DFT results

r²SCAN+rVV10 run on glassy GeO2, reaction Ge-O + NH3 → Ge-NH2 + H-O of one molecule with one Ge-O bond, prior to gas exposure, at one typical 1.77 Å bond between the Ge to be attacked (bound to 4 O) and the leaving O (bound to 2 Ge, bond angle 113°) (remark: a learned potential made the glass) finished: Bader charge of the attacked Ge = 2.48 e, Bader charge of the leaving O = -1.23 e